Computed values

the ligand-loss step on N/Ti-terminated TiN(100) (Ti(CH<sub>3</sub>CH(CH<sub>3</sub>)O)(NH)* → Ti(NH)* + CH<sub>3</sub>CH(CH<sub>3</sub>)O*) was studied in harmonic transition-state theory on optB88-vdW//rev-vdW-DF2 (remark: the same calculation in rev-vdW-DF2 missed its lab check on barriers), where its log10 of the forward rate constant in s⁻¹ (200 °C) equals -10.3, its log10 of the forward rate constant in s⁻¹ (300 °C) equals -6.3, its log10 of the forward rate constant in s⁻¹ (400 °C) equals -3.5 and its log10 of the backward rate constant in s⁻¹ (300 °C, per site at unit coverages) equals 6.8. Within GGA-PBEsol, O on N's site in wurtzite InN in P63mc (charge +1) (remark: the host's gap nearly or wholly closes in this functional) is found to have a stretching force constant between O and In (the 4 nearest In) of 3.0 eV/Å². Within r2SCAN + SOC + Boltzmann transport with a constant mean free path, Sr<sub>3</sub>Ag<sub>2</sub> in R-3, no. 148 (r2SCAN-relaxed structure) (remark: the same calculation in r2SCAN missed its lab check) is found to have an apparent carrier density from the size of the mean Hall coefficient at 295 K of 10.6 ×10²² cm⁻³ and a Hall mobility at 295 K per nm of mean free path of 0.189 cm²/(V s). Within PBEsol ΔSCF on r2SCAN+rVV10 geometries, a surface Zn atom (bonded to 3 O, and to Cl of the adsorbate; 1.7 Å below the adsorbate-free surface's top heavy atom) beside reacted SiCl4 (split into Cl3Si (on O and Zn) and Cl (on Ga)) on clean amorphous InGaZnO<sub>4</sub> (θ = 0.86 nm⁻²) (remark: its lab check passed, but had no case like this; one small patch, and a learned potential made the glass; other products may be lower) is found to have a core-level Zn 2p3/2 binding-energy shift (relative to the substrate's own line) of 0.47 eV.